Computed values

With r2SCAN+rVV10, we obtain for cubic CdS(100) on monoclinic Al2O3(100) a separation work of 0.52 J m-2, a smallest cross-interface atomic separation of 2.39 Å and an interface dipole (ID) of 0.34 eV. Calculations on a film of tetragonal SnO2(100) on orthorhombic Rb2Se3(110) with r2SCAN+rVV10 with HSE06 band edges yield a VBO (SnO2 relative to Rb2Se3) of -2.87 eV and a CBO (SnO2 relative to Rb2Se3) of -1.56 eV. Calculations on a film of crystalline AuNb on amorphous ZrO2 with r2SCAN with HSE06 band edges (remark: a learned potential made the glass; doubtful) yield a p-type Schottky barrier of 3.91 eV. With DFT (r2SCAN), we obtain for crystalline Os3W on amorphous ZrO2 with 2 O/nm² between them (remark: a learned potential made the glass; this method failed its lab check) an effective work function of 4.658 eV. Calculations on cubic TiW(100) [bcc (100)] on olivine-type BeAl2O4(010) with r2SCAN+rVV10 with HSE06 band edges (remark: this method failed a lab check: a barrier's change between two metals on one substrate) yield an n-type Schottky barrier of 3.30 eV and a p-type Schottky barrier of 5.10 eV. Calculations on La(111) on Ta-ended Ta2N(10−11) (ε-Fe2N structure) with r2SCAN+rVV10 yield an equilibrium interface separation deq of 2.03 Å. With r2SCAN+rVV10, we obtain for cubic Laves phase PrPt2(100) on rhombohedral KPrS2(10-14) a smallest cross-interface atomic separation of 2.40 Å and an interface dipole (ID) of 1.33 eV. Calculations on Pbam Bi2Al4O9(010) on Pm-3m SrTiO3(110) with r2SCAN+rVV10 yield a separation work of 0.43 J m-2, a smallest cross-interface atomic separation of 2.24 Å and an interface dipole (ID) of -1.00 eV.